| crystal | space group | case | method | remark | result |
|---|---|---|---|---|---|
| gas-phase oxidative addition TaHCp2 + H2 → TaH3Cp2 | - | - | collision theory for hard spheres 5 Å across | not checked against measurements; no saddle was found, and the real rate may be far lower; the pair may lose H2 instead; needs a change of spin, so may be far slower; may be far slower at low pressure | log10 k (upper bound, k in cm³ molecule⁻¹ s⁻¹, singlet path, high-pressure limit, 100 °C) -8.8; log10 k (upper bound, k in cm³ molecule⁻¹ s⁻¹, singlet path, high-pressure limit, 200 °C) -8.8; log10 k (upper bound, k in cm³ molecule⁻¹ s⁻¹, singlet path, high-pressure limit, 300 °C) -8.7; log10 k (upper bound, k in cm³ molecule⁻¹ s⁻¹, singlet path, high-pressure limit, 400 °C) -8.7 |
| homogeneous gas reaction in which IrF<sub>6</sub> and AlH<sub>3</sub> swap ligands to yield IrHF<sub>5</sub> and AlH<sub>2</sub>F | - | - | ωB97X-D3(BJ) | - | r_Ir–H (new bond in product 1) 1.59 Å; BO_Mayer(Ir–H) of the new bond in product 1 0.88; first product's Hirshfeld charge on iridium 0.77 e; r_Al–F (new bond in product 2) 1.66 Å; Mayer bond index for the Al-F bond formed in the second product 1.08; Hirshfeld charge on Al in the second product 0.61 e |
| amorphous HfO<sub>2</sub> bearing 6.7 OH groups per square nanometer | - | C atom (in C5HF6O2; bonded to 3 F and C; one of 2 alike) of reacted hexafluoroacetylacetone (enol) (split into C5HF6O2 (on Hf) and H (on O)), at a coverage of 0.84/nm² | r2SCAN+rVV10 | one small patch, and a learned potential made the glass; other products may be lower | shortest C–F bond length 1.33 Å; longest C–F bond length 1.35 Å; r(C-C) 1.55 Å; height z (z = 0 at the top heavy atom of the adsorbate-free surface) 0.5 Å |
| amorphous form of InGaZnO<sub>4</sub> | - | O atom (neighbours Ga at 1.87 Å (which has 4 O), Zn at 2.09 Å (3 O), In at 2.09 Å (6 O); 3.26 Å from the defect) at an O vacancy (charge 0; the missing O was bonded to 2 Ga and 1 Zn; nearest metals Ga at 2.3 Å, Zn at 2.7 Å, Ga at 3.1 Å, Ga at 3.2 Å and Zn at 3.5 Å) | LAK ΔSCF on r2SCAN geometries | not checked against measurements; a learned potential made the glass; includes a lasting rearrangement of the glass | ΔE<sub>B</sub>(O 1s) with respect to the pristine-film O average -0.16 eV |
| ZrAl | Cmcm | paired Zr and Al vacancies | DFT-r2SCAN | not checked against measurements; uses lower magnetic states in which it wasn't relaxed | binding energy E<sub>b</sub> for Al vacancy and Zr vacancy (isolated defects minus complex) 0.73 eV |
| elementary step CNH<sub>2</sub>* → CNH* + H* at the N/Ti-terminated (100) surface of TiN | - | - | r2SCAN+rVV10//rev-vdW-DF2 | not checked against measurements | reaction energy for separately adsorbed reactants and products 0.06 eV |
| wurtzite AlN | P6<sub>3</sub>mc | Zn<sub>i</sub> center, neutral defect, directionally averaged | PBEsol (partly with r2SCAN force constants) + T-matrix and Boltzmann transport | the same calculation in r2SCAN missed its lab check | defect concentration for a 10% reduction in lattice thermal conductivity at 300 K 2.8e+18 per cm³; defect concentration for a 50% reduction in lattice thermal conductivity at 300 K 3.8e+19 per cm³ |
| bond scission of adsorbed CH<sub>2</sub>N that gives CH<sub>2</sub>* and N* on copper (111) | - | - | harmonic transition-state theory on r2SCAN+rVV10//rev-vdW-DF2 | the same calculation in rev-vdW-DF2 missed its lab check on barriers | log10 of the forward rate coefficient in s⁻¹ at 200 °C -11.0; log10 of the forward rate coefficient in s⁻¹ at 300 °C -7.0; log10 of the forward rate coefficient in s⁻¹ at 400 °C -4.1; log10 of the reverse rate constant in s⁻¹ at 300 °C, per site at unit coverages 7.5 |
| gaseous PtHCl2I(CO) | - | - | ωB97X-D3(BJ) | a species has a lower, rearranged form | μ 2.98 D |
| M-phase (P21/c) ZrO<sub>2</sub> (-111) film with 6 layers of metal ions and vacuum on both sides | - | no surface passivation, Sr incorporated on Zr sites of the second cation layer from the top, 1 per 44 Å² cell along with 1 oxygen vacancy | one-shot HSE06 on r2SCAN+rVV10 orbitals and geometries | not checked against measurements; the k-mesh can miss a band edge | ionization energy of the surface near the dopants 7.36 eV; far-side ionization potential (IP) 7.53 eV; EA (surface nearest the dopants) 2.34 eV; electron affinity E<sub>ea</sub> of the film face away from the dopants 2.51 eV; calculated E<sub>gap</sub> (counting any surface states) 5.02 eV |
| the aqueous cleavage of the Ge-O bond of Ge(OH)2F-OSiH3 (a cluster model of SiGe's oxide) by water | - | 3 further explicit waters, in pure water, associative path | ωB97M-V/C-PCM//B3LYP-D4 | this method missed its lab check | effective activation Gibbs energy at 25 °C (maximum rise above the lowest preceding minimum, reactants included) 26.2 kJ mol⁻¹; lg(k/s⁻¹) per bond from Eyring theory in pure H2O at 25 °C 8.2 |
| H<sub>3</sub>PO<sub>4</sub>-promoted Si–N hydrolysis of the silicon nitride model cluster Si(NH<sub>2</sub>)<sub>2</sub>(OH)-NH<sub>2</sub> in water | - | plus 3 explicit H2O, etchant conc. 1 M, proceeding associatively | r2SCAN-D4/SMD//B3LYP-D4 | this method missed its lab check; ωB97M-V's Si-N barriers are far below those from measured etch rates | effective activation Gibbs energy at 25 °C (maximum rise above the lowest preceding minimum, reactants included) 35.0 kJ mol⁻¹; log10 of the Eyring rate constant per bond (s⁻¹) at 25 °C and 1 M etchant 6.7 |
| oxygen vacancy (V_O) in amorphous indium gallium zinc oxide with In:Ga:Zn = 5:1:3 | - | averaged over all O with 2 In and 1 Zn nearest neighbours | DFT-r2SCAN | a learned potential made the glass; not checked against measurements | relative site energy versus the average O site (q = +2) -0.27 eV |
| Hf(OEt)4 adsorbed on bare β-Mo2N(001) | - | non-dissociative adsorption, θ = 0.69 nm⁻² | r2SCAN+rVV10 | the surface is metastable, as it has a lower form | q<sub>ads</sub> (Bader, net) -0.70 e; adsorbate-induced work-function shift, Δφ -1.07 eV |
| m-ZrO<sub>2</sub> | - | Pt<sub>i</sub> center, atoms exchanged with reservoirs of the pure elements | r2SCAN with HSE06 band edges | a lower state may be missing; not checked against measurements | midgap formation energy 3.54 eV; ground-state defect charge for E<sub>F</sub> − E<sub>V</sub> = E<sub>g</sub>/2 2 e |
| slab of Si<sub>0.5</sub>Ge<sub>0.5</sub>(100)-(2×1) with each dimer atom's dangling bond saturated by one H and a further 6.5 O atoms adsorbed per nm² | - | reaction O(g) → O(surface), lateral cell area of 1.23 nm² | rev-vdW-DF2//r2SCAN+rVV10 | r2SCAN+rVV10 missed its lab check on metals; a rebuilt layer, which a real surface needn't reach; one random arrangement of the alloy | integral reaction energy at this coverage, averaged from zero coverage -6.73 eV |
| Ru(C<sub>2</sub>H<sub>5</sub>)(CO)<sub>2</sub> adsorbed on the Ru (0001) facet | - | - | rev-vdW-DF2 | - | carbon–oxygen bond length in the adsorbate 1.19 Å |
| reaction Pd(O<sub>2</sub>CH)(g) + e⁻ → Pd⁻(g) + O<sub>2</sub>CH(g) | - | - | CCSD(T)//ωB97X-D3(BJ) | not checked against measurements | thermodynamic energy threshold E<sub>thr</sub> at 0 K 2.62 eV |
| zinc-blende GaAs | F-43m | C<sub>As</sub>–Va<sub>As</sub> pair, minimum-energy configuration at every charge state | DFT-HSE06 | - | relaxation volume of the defect with charge 0 -35.3 Å³; lowest (most negative or least positive) strain derivative of the formation energy among defect orientations, (001) biaxial tension, q = 0 125 meV/%; max. slope of formation energy vs. (001) biaxial tensile strain across orientational variants of the defect, charge 0 251 meV/%; rate of change of the formation energy with uniaxial-stress tensile strain along [110], q = 0, lowest value over orientations 40 meV/%; highest slope of formation energy vs. tensile strain among defect orientations, uniaxial stress along [110], charge 0 183 meV/% |
| the reaction SiH2CH3* → CH3* + SiH2* on Si-terminated hexagonal MoSi2(10-11) | - | - | RPBE//rev-vdW-DF2 | the barrier may be far too high, as the path may not begin at the reactant's lowest pose | activation energy from the adsorbed reactant 0.90 eV |
| amorphous ternary oxide containing indium and gallium in a mole ratio of 3 to 1 | - | Ga atom (bonded to 4 O at 1.78 to 1.91 Å), quenched, defect-free, sample ID 2 | DFT-r2SCAN | such values missed their lab check; a learned potential made the glass | NQCC C_Q for Ga-71 -18.9 MHz; η (EFG) 0.88 |
| Si(100)-(2×1), with one H on each dimer atom | - | band of the symmetric C-H stretch of CH3 bonded to N (3 modes per cell) at the reacting site after the step Si-H* + Hf(NEtMe)4 → Si-Hf(NEtMe)3* + HNEtMe, 1.2 nm² cell | r2SCAN+rVV10 | not checked against measurements; this method's intensities are noisy on Si and Ge, and weak ones by twofold or more; the product may have lower forms | surface-normal component of the infrared intensity per cell 16 km/mol |
| gas-phase reaction between MoOF<sub>4</sub> and N<sub>2</sub>H<sub>4</sub> yielding the addition product Mo(NH<sub>2</sub>NH)(OH)F<sub>4</sub> | - | - | PBE0-D3(BJ)//ωB97X-D3(BJ) | not checked against measurements | activation enthalpy at 298 K relative to the separated reactants on the singlet surface 48.1 kJ mol⁻¹ |
| Al | Fm-3m | fully relaxed (111)[-1-12] shear deformation | DFT-r2SCAN | past the first instability in r2SCAN | shortest Al–Al bond length at peak stress among bonds present in the unstrained crystal 2.67 Å; maximum Al-Al distance at maximum stress among pairs that are neighbors at zero strain 3.11 Å |
| rutile (TiO<sub>2</sub>) | - | Va<sub>Ti</sub> center, charge 0, spin 1, about C1 symmetry, nucleus: Ti with 6 O at 1.80 to 2.06 Å, 4.04 Å from the atom with the most spin | PBEsol on HSE06 geometries | the state is in doubt | isotropic HFCC of titanium-47 -0.39 MHz; titanium-47 axial hyperfine parameter b, defined by A∥ = a + 2b -0.13 MHz; atomic spin population (Voronoi partitioning) 0.002 electrons |
| SiH<sub>4</sub>* + F* → SiH<sub>3</sub>* + HF* on Si-terminated Mo<sub>3</sub>Si(110) | - | - | RPBE//rev-vdW-DF2 | - | energy barrier measured from the isolated adsorbed reactants 1.66 eV |
| NO adsorbed on W(110) | - | simulation cell of 1.14 nm² in the surface plane | rev-vdW-DF2 | - | average adsorption energy per adsorbate at a coverage of 7.0 nm⁻² (negative if bound) -3.62 eV; average adsorption energy per adsorbate at a coverage of 8.8 nm⁻² (negative if bound) -3.28 eV; average adsorption energy per adsorbate at a coverage of 10.5 nm⁻² (negative if bound) -2.98 eV; average adsorption energy per adsorbate at a coverage of 14.1 nm⁻² (negative if bound) -2.62 eV; average adsorption energy per adsorbate at a coverage of 15.8 nm⁻² (negative if bound) -2.34 eV |
| O⁻ formation from gaseous MoO<sub>3</sub> by electron-induced ion-pair dissociation, leaving MoO<sub>2</sub>⁺ | - | - | PBE0-D3(BJ)//ωB97X-D3(BJ) | not checked against measurements | thermodynamic energy threshold E<sub>thr</sub> at 0 K 13.03 eV |
| amorphous SiOCN with 11 at.% H (Si<sub>40</sub>O<sub>40</sub>N<sub>18</sub>C<sub>10</sub>H<sub>14</sub> model) | - | reaction Si-N + HCl → Si-Cl + H-N of one molecule with one Si-N bond, one bond picked for low TS energy, r = 1.72 Å, attacked Si coordination: 1 O + 3 N, leaving N coordination: 1 H + 2 Si (116°, 116° to the bond) | r2SCAN+rVV10 | the glass is a bond-switching model; the highest of 2 saddles; the attacked bond doesn't fully break | ZPE correction to the TS energy (relative to the gas-phase molecule and the empty glass) 0.03 eV |
| amorphous indium gallium zinc oxide with an atomic ratio of In:Ga:Zn = 1:3:2 | - | O atom (bonded to 1 In and 2 Ga at 1.86 to 2.19 Å), quenched, defect-free, sample ID 5 | r2SCAN with semicore states | such values missed their lab check; a learned potential made the glass; the sign means little, as η is near 1 | electric quadrupole coupling constant C_Q of the O-17 nucleus 2.50 MHz |
| V_O–F complex near the a-Al<sub>2</sub>O<sub>3</sub>/bixbyite In<sub>2</sub>O<sub>3</sub>(001) interface | - | site in bixbyite In<sub>2</sub>O<sub>3</sub>, depth 0.0 Å, origin at interface 1 | DFT-HSE06 | one site in one model; not checked against measurements | F binding energy at fixed charge state q = +1 (free-atom reference, positive = bound) 6.79 eV; F binding energy (relative to the isolated atom, positive means bound) with the electron chemical potential at the VBM of In<sub>2</sub>O<sub>3</sub> (bixbyite) 4.14 eV; binding energy with respect to free atomic fluorine for a mid-gap Fermi level in bixbyite-type In<sub>2</sub>O<sub>3</sub> (positive means favourable) 5.45 eV; energy gain on capture of a neutral F atom from vacuum (Fermi level at the CBM of In<sub>2</sub>O<sub>3</sub> in the bixbyite structure, positive if exothermic) 6.14 eV |
| gas-phase dissociative ionization e⁻ + i-C3F7OCH3 → CF3CF(O)CF3⁺ (rearranged) + CH3 + 2 e⁻ | - | parent molecule: heptafluoroisopropyl methyl ether | ωB97M-V//ωB97X-D3(BJ) | - | thermodynamic energy threshold E<sub>thr</sub> at 0 K 11.63 eV |